Computed values

(001) Al2Ru2YB surface (space group P4/mmm) by DFT-r2SCAN -> surface energy σ 1.57 J/m²